Crystal	System	Theory	Remark	Middle anion height relative to the mean metal height, up positive, at s = 2.99 Å [Å]	Middle anion height relative to the mean metal height, up positive, at s = 3.5 Å [Å]	Middle anion height relative to the mean metal height, up positive, at s = 3.89 Å [Å]	Middle anion height relative to the mean metal height, up positive, at s = 4.42 Å [Å]	Middle anion height relative to the mean metal height, up positive, at s = 4.65 Å [Å]	Middle anion height relative to the mean metal height, up positive, at s = 4.9 Å [Å]
an α-In2Se3-type monolayer of AlInTe3 (Te-Al-Te-In-Te from the bottom)	the polar form is the one with its fourfold metal below, uniform polarization reversal at fixed lattice, starting with the fourfold metal below and sixfold above, s is the path length over all atoms	r2SCAN+rVV10	not checked against measurements	-0.23	-0.33	-0.39	-0.45	-0.49	-0.53